Calculated properties

crystal  symmetry  functional  result
Ir2HfSi  Cmcm, #63  DFT-r2SCAN  electrical resistivity due to phonon scattering at 300 K in the direction of highest conductivity, calculated with r²SCAN 33.06 μΩ-cm
CuAl2-type Ta2Ni  I4/mcm, #140  DFT-r2SCAN  electrical resistivity due to phonon scattering at 300 K in the direction of highest conductivity, calculated with r²SCAN 30.17 μΩ-cm; ρ_max/ρ_min over crystal directions in r2SCAN 1.57; electrical resistivity due to phonon scattering at 77 K, calculated with Ziman's formula and the r2SCAN functional 6.84 μΩ-cm; phonon-limited (1/ρ)(dρ/dT) at T = 300 K from r2SCAN 0.357 % per K; r2SCAN Drude scattering time τ at 300 K 7.7 fs; plasma energy ħω_p (r2SCAN) 3.99 eV
MoCoB  Pnma, #62  DFT-r2SCAN  electrical resistivity due to phonon scattering at 300 K in the direction of highest conductivity, calculated with r²SCAN 29.56 μΩ-cm
Ba2Ni5Si4  C2/m, #12  DFT-r2SCAN  electrical resistivity due to phonon scattering at 300 K in the direction of highest conductivity, calculated with r²SCAN 33.48 μΩ-cm
Nb2C  P-3m1  DFT-r2SCAN  electrical resistivity due to phonon scattering at 300 K in the direction of highest conductivity, calculated with r²SCAN 20.81 μΩ-cm
Pd2AgGa  P4/mmm, #123  DFT-r2SCAN  electrical resistivity due to phonon scattering at 300 K in the direction of highest conductivity, calculated with r²SCAN 4.16 μΩ-cm; ρ_max/ρ_min over crystal directions in r2SCAN 1.47; electrical resistivity due to phonon scattering at 77 K, calculated with Ziman's formula and the r2SCAN functional 0.96 μΩ-cm; temperature coefficient of resistivity (TCR) due to electron-phonon scattering at 300 K 0.353 % per K; r2SCAN Drude scattering time τ at 300 K 20.3 fs; plasma energy ħω_p (r2SCAN) 6.75 eV
Ti4BeN2  Cmcm, #63  DFT-r2SCAN  electrical resistivity due to phonon scattering at 300 K in the direction of highest conductivity, calculated with r²SCAN 21.64 μΩ-cm
ScMg2Ni  Cmcm, #63  DFT-r2SCAN  electrical resistivity due to phonon scattering at 300 K in the direction of highest conductivity, calculated with r²SCAN 22.20 μΩ-cm; ρ_max/ρ_min over crystal directions in r2SCAN 1.33; ρph(77 K) from Ziman's resistivity formula 4.41 μΩ-cm; phonon-limited (1/ρ)(dρ/dT) at T = 300 K from r2SCAN 0.358 % per K; r2SCAN Drude scattering time τ at 300 K 10.2 fs; plasma energy ħω_p (r2SCAN) 4.35 eV